Computed values

| compound | space group | functional | remark | energy relative to the composition-weighted average of VO2 and NbO2 in their Pnma forms [meV atom⁻¹] |
|---|---|---|---|---|
| Nb3VO8 | Pm | r²SCAN | doubtful: the cell and its end members may not have kept one structure | -77.95 |
| monoclinic NbV3O8 (niobium vanadium oxide) | Pm | GGA-PBEsol | doubtful: the cell and its end members may not have kept one structure | -23.29 |
| orthorhombic NbVO4 (niobium vanadium oxide) | Pmc2_1 | GGA-PBEsol | doubtful: the cell and its end members may not have kept one structure | -40.44 |